DFT results

At the PBE+D3(BJ) level, a free-standing 2D crystal of SnVS2Se2 [No. 6] (1 ML) shows an average nearest-neighbour interatomic distance of 2.453 Å, a distance between the outermost atomic planes of 2.991 Å, a length of lattice vector a of 3.462 Å and a lattice parameter b of 6.469 Å.